DFT results

AlN (F-43m, #216), uniaxially strained by -1.5% along [111], zero transverse strain by DFT (PBEsol) => energy relative to the unstrained cell 3.344 meV/atom, uniaxial stress, positive in tension -6.746 GPa
LiO (P-62m, #189), uniaxial strain ε = +2% along [1-100] by DFT (LDA) => energy relative to the unstrained cell 1.471 meV/atom, uniaxial stress, positive in tension 3.229 GPa
CaCd2Zn2Te5 (R3m, #160), uniaxial strain ε = +0.75% along [0001] by DFT (PBEsol) => energy relative to the unstrained cell 0.337 meV/atom, uniaxial stress, positive in tension 0.438 GPa
Ga2AlB3N2P4 (Cm, #8), biaxial ε∥ = +1.5%, (001) plane by DFT (r2SCAN) => energy relative to the unstrained cell 5.268 meV/atom, mean in-plane stress, positive in tension 4.186 GPa
Li2GeSe2Te (Imm2, #44), biaxial ε∥ = +1.5%, (001) plane by SevenNet-0 (machine-learned potential) => energy relative to the unstrained cell 1.041 meV/atom, mean in-plane stress, positive in tension 0.417 GPa
β-HgS (F-43m), +1.2% shear strain between [110] and [001] by PET-OMAD-S (machine-learned potential) => energy relative to the unstrained cell 0.285 meV/atom, shear stress 0.286 GPa
AgBiF4 (I41/amd, #141), biaxial ε∥ = +1.6%, (001) plane by PBEsol+D3 => energy relative to the unstrained cell 3.011 meV/atom, mean in-plane stress, positive in tension 2.005 GPa
Al2TeSe4 (I4/m), -2% uniaxial strain along [110] by DFT (LDA) => energy relative to the unstrained cell 1.381 meV/atom, uniaxial stress, positive in tension -0.922 GPa
CuInGeS4 (I-4, #82), biaxial ε∥ = +2%, (100) plane by DFT (PBEsol) => energy relative to the unstrained cell 3.395 meV/atom, mean in-plane stress, positive in tension 1.224 GPa
YAlO3 (Pnma, #62), uniaxially strained by +2.4% along [100], zero transverse strain by SevenNet-l3i5 (machine-learned potential) => energy relative to the unstrained cell 5.286 meV/atom, uniaxial stress, positive in tension 6.612 GPa
Ge3Si2 (R-3m, #166), biaxial ε∥ = +4.5%, (0001) plane by Tersoff (force field) => energy relative to the unstrained cell 49.26 meV/atom, mean in-plane stress, positive in tension 7.562 GPa
Ge5Si3 (Cm, #8), biaxial ε∥ = -2%, (010) plane by Tersoff (force field) => energy relative to the unstrained cell 10.50 meV/atom, mean in-plane stress, positive in tension -4.020 GPa
Ga3AlN4 (R3m, #160), uniaxial strain ε = -0.8% along [11-20] by r²SCAN+rVV10 => energy relative to the unstrained cell 0.688 meV/atom, uniaxial stress, positive in tension -2.497 GPa
SO3 (P21/c, #14), biaxial ε∥ = +2.25%, (001) plane by r²SCAN+rVV10 => energy relative to the unstrained cell 1.990 meV/atom, mean in-plane stress, positive in tension 1.036 GPa
Ca3Cu2Zn2P4 (P-3m1, #164), uniaxial strain ε = -4.5% along [0001] by WC => energy relative to the unstrained cell 12.13 meV/atom, uniaxial stress, positive in tension -4.693 GPa
Sc3As2S (Immm), -1% biaxial strain in the (100) plane by DFT (PBEsol) => energy relative to the unstrained cell 2.414 meV/atom, mean in-plane stress, positive in tension -2.071 GPa